Computed values

With r²SCAN+rVV10, we obtain for Ag$_{3}$Hg$_{2}$In$_{3}$Te$_{8}$ [P-4] (at 300 K) a grain-interior phonon thermal conductivity parallel to a at 100 nm grain size of 0.53 W/mK, an intragrain lattice thermal conductivity along b for a grain size of 100 nm of 0.53 W/mK and a lattice thermal conductivity along the c axis within a single 100 nm grain of 0.42 W/mK.

With r²SCAN, we obtain for RbBe2P3O10 [C2/c] (at 600 K) a grain-interior phonon thermal conductivity parallel to a at 100 nm grain size of 2.0 W/mK, an intragrain lattice thermal conductivity along b for a grain size of 100 nm of 1.4 W/mK and a lattice thermal conductivity along the c axis within a single 100 nm grain of 1.2 W/mK.

Calculations on Mg$_{3}$WN$_{4}$ [Pmn2$_{1}$] (at 300 K) with r²SCAN yield a grain-interior phonon thermal conductivity parallel to a at 100 nm grain size of 15 W/mK, an intragrain lattice thermal conductivity along b for a grain size of 100 nm of 10 W/mK and a lattice thermal conductivity along the c axis within a single 100 nm grain of 19 W/mK.

With r²SCAN, we obtain for BaSrRhO$_{3}$ [C2/m] (at 600 K) (remark: metallic, and in good metals electrons carry most of the heat; the lattice part leaves out scattering by electrons, so may be too high) a grain-interior phonon thermal conductivity parallel to a at 100 nm grain size of 1.7 W/mK, an intragrain lattice thermal conductivity along b for a grain size of 100 nm of 3.0 W/mK and a lattice thermal conductivity along the c axis within a single 100 nm grain of 1.5 W/mK.

With r²SCAN, we obtain for Ag$_{2}$CdSiSe$_{2}$S$_{2}$ [Fmm2] (at 300 K) a grain-interior phonon thermal conductivity parallel to a at 100 nm grain size of 0.53 W/mK, an intragrain lattice thermal conductivity along b for a grain size of 100 nm of 0.55 W/mK and a lattice thermal conductivity along the c axis within a single 100 nm grain of 0.36 W/mK.

Calculations on CaLa$_{2}$TiO$_{6}$ [P2$_{1}$/c] (at 300 K) with r²SCAN yield a grain-interior phonon thermal conductivity parallel to a at 100 nm grain size of 2.2 W/mK, an intragrain lattice thermal conductivity along b for a grain size of 100 nm of 1.9 W/mK and a lattice thermal conductivity along the c axis within a single 100 nm grain of 2.2 W/mK.

Calculations on ordered ZnSn$_{0.5}$Si$_{0.5}$P$_{2}$ [I-4] (at 300 K) with r²SCAN yield a grain-interior phonon thermal conductivity parallel to a at 100 nm grain size of 6.8 W/mK, an intragrain lattice thermal conductivity along b for a grain size of 100 nm of 6.8 W/mK and a lattice thermal conductivity along the c axis within a single 100 nm grain of 5.9 W/mK.

With r²SCAN+rVV10, we obtain for Sb4Te3 [R-3m] (at 300 K) (remark: metallic, and in good metals electrons carry most of the heat; the lattice part leaves out scattering by electrons, so may be too high) a grain-interior phonon thermal conductivity parallel to a at 100 nm grain size of 1.8 W/mK, an intragrain lattice thermal conductivity along b for a grain size of 100 nm of 1.8 W/mK and a lattice thermal conductivity along the c axis within a single 100 nm grain of 0.49 W/mK.

Calculations on Na$_{2}$SnF$_{6}$ [P4$_{2}$/mnm] (at 300 K) with r²SCAN yield a grain-interior phonon thermal conductivity parallel to a at 100 nm grain size of 1.9 W/mK, an intragrain lattice thermal conductivity along b for a grain size of 100 nm of 1.9 W/mK and a lattice thermal conductivity along the c axis within a single 100 nm grain of 1.4 W/mK.

Calculations on ScV(PO4)2 [C2/m] (at 600 K) with r²SCAN+U yield a grain-interior phonon thermal conductivity parallel to a at 100 nm grain size of 3.8 W/mK, an intragrain lattice thermal conductivity along b for a grain size of 100 nm of 6.1 W/mK and a lattice thermal conductivity along the c axis within a single 100 nm grain of 4.5 W/mK.

Calculations on CdGaON [Pca2$_{1}$] (at 600 K) with r²SCAN yield a grain-interior phonon thermal conductivity parallel to a at 100 nm grain size of 3.5 W/mK, an intragrain lattice thermal conductivity along b for a grain size of 100 nm of 3.6 W/mK and a lattice thermal conductivity along the c axis within a single 100 nm grain of 4.8 W/mK.

Calculations on SmMnSbO [P4/nmm] (at 300 K) with r²SCAN yield a grain-interior phonon thermal conductivity parallel to a at 100 nm grain size of 5.2 W/mK, an intragrain lattice thermal conductivity along b for a grain size of 100 nm of 5.2 W/mK and a lattice thermal conductivity along the c axis within a single 100 nm grain of 1.4 W/mK.